Calculated properties

| Formula | Case | Theory | Remark | Result |
|---|---|---|---|---|
| Ru(0001) (clean surface) | C atom (in C4H12N2Si; bonded to 3 H and N; one of 4 alike) of reacted SiH2(NMe2)2 (split into C4H13N2Si (on Ru) and H (on Ru)), adsorbed at an areal density of 0.99/nm² | r2SCAN on r2SCAN+rVV10 geometries | other products may be lower | Bader charge on C in the ground state 0.33 e; highest minus lowest initial-state C 1s core-level shift (CLS) among like atoms 0.49 eV |
| α-cristobalite SiO₂ (101) with a trimethylsiloxy grafting density of 2.4 nm⁻² and a surface OH density of 2.4 nm⁻² | C atom (in C7H6O; bonded to 3 C) of reacted benzaldehyde (turned into C8H9O (with CH3 from the slab, on Si)), adsorbed at an areal density of 0.61/nm² | r2SCAN on r2SCAN+rVV10 geometries | one of several forms of this termination; other products may be lower | Bader charge on C in the ground state -0.13 e; C Bader charge (core-hole state, incl. hole charge) -1.22 e; adsorbate's uptake of Bader electrons in response to core ionisation (overstates the charge transfer) 0.20 |
| (111) face of TiN with a full O adlayer, one-third H-capped, occupying the positions of the missing next N layer | C atom (in C5H14AlO; bonded to H, O and 2 C) of reacted AlMe2(OiPr) (turned into C5H14AlO (with H from the slab, on O)), adsorbed at an areal density of 1.08/nm² | r2SCAN on r2SCAN+rVV10 geometries | an idealized termination; other products may be lower | Bader charge on C in the ground state 0.47 e |
| bare alpha-Al₂O₃ (0001) | C atom (in CH3; bonded to 3 H, and to Al of the surface; one of 2 alike) of reacted GaMe3 (split into CH3Ga (on O) and 2 × CH3 (on Al)), adsorbed at an areal density of 0.73/nm² | r2SCAN on r2SCAN+rVV10 geometries | other products may be lower | Bader charge on C in the ground state -0.69 e; C Bader charge (core-hole state, incl. hole charge) -1.34 e; adsorbate's uptake of Bader electrons in response to core ionisation (overstates the charge transfer) 0.18; highest minus lowest initial-state C 1s core-level shift (CLS) among like atoms 0.08 eV |
| Ir(111) surface with a 1/4 ML (2×2) oxygen overlayer in fcc hollow sites | C atom (bonded to 3 H and Si; one of 2 alike) of intact adsorbed SiMe2(NMe2)2, adsorbed at an areal density of 0.98/nm² | r2SCAN on r2SCAN+rVV10 geometries | - | Bader charge on C in the ground state -0.83 e; C Bader charge (core-hole state, incl. hole charge) -1.42 e; adsorbate's uptake of Bader electrons in response to core ionisation (overstates the charge transfer) 0.45; highest minus lowest initial-state C 1s core-level shift (CLS) among like atoms 0.07 eV |
| Si(100)-(2×1), with one OH and one H on each dimer, and every OH on the same side of the row | C atom (in C6H19N3Sn; bonded to 3 H and N; one of 6 alike) of reacted Sn(NMe2)4 (split into C6H19N3Sn (with H from the slab, on Si) and C2H6N (on Si)), coverage 0.85 per nm² | r2SCAN on r2SCAN+rVV10 geometries | other products may be lower | Bader charge on C in the ground state 0.39 e; C Bader charge (core-hole state, incl. hole charge) -0.76 e; adsorbate's uptake of Bader electrons in response to core ionisation (overstates the charge transfer) 0.22; highest minus lowest initial-state C 1s core-level shift (CLS) among like atoms 0.53 eV |
| Mo(110) (clean surface) | C atom (in CH3; bonded to 3 H, and to 3 Mo of the surface; one of 2 alike) of reacted InMe3 (split into CH3In (on Mo) and 2 × CH3 (on Mo)), adsorbed at an areal density of 0.89/nm² | r2SCAN on r2SCAN+rVV10 geometries | other products may be lower | Bader charge on C in the ground state -0.63 e; C Bader charge (core-hole state, incl. hole charge) -1.28 e; adsorbate's uptake of Bader electrons in response to core ionisation (overstates the charge transfer) 0.62 |
| am-HfO₂ with a surface OH concentration of 6.7 per nm² | C atom (in CH3O3S; bonded to 3 H and S) of reacted MeSO3H (split into CH3O3S (on Hf) and H (on O)), adsorbed at an areal density of 0.84/nm² | r2SCAN on r2SCAN+rVV10 geometries | one small patch, and a learned potential made the glass; other products may be lower | Bader charge on C in the ground state -0.13 e; C Bader charge (core-hole state, incl. hole charge) -1.18 e; adsorbate's uptake of Bader electrons in response to core ionisation (overstates the charge transfer) 0.11 |